Simulation summary

Cd5MgSTe5 [P3m1] by PBEsol => θD^el 164.9 K
AuCu2Zn intermetallic [I4/mmm, no. 139] by PBEsol => θD^el 252.0 K
ordered In0.2Al0.8Sb [Imm2, no. 44] by PET-OMat-S (machine-learned potential) => θD^el 251.7 K
NaCuS (sodium copper sulfide) [P4/nmm, no. 129] by PBEsol => θD^el 348.9 K
ZrNbTi2N4 (zirconium niobium titanium nitride) [Pmm2, no. 25] by PBEsol => θD^el 722.8 K
La2Pt2O3N [Fmmm] by HSE06 => θD^el 326.7 K
K2CdThS4 (potassium cadmium thorium sulfide) [P2/m, no. 10] by PET-MAD-S 1.6+D3(BJ) (machine-learned potential) => θD^el 264.0 K
Y2CuSn intermetallic [P4/mmm, no. 123] by HSE06 => θD^el 270.2 K
MgCd4Te5 [R3m] by PBEsol => θD^el 163.3 K
InGa3Al2P6 (indium gallium aluminum phosphide) [Pmm2, no. 25] by PET-OMAD-S (machine-learned potential) => θD^el 394.9 K
Hf2IrAg intermetallic [P4/mmm, no. 123] by PBEsol => θD^el 227.5 K
CdThNAs [R-3m, no. 166] by PBEsol => θD^el 289.1 K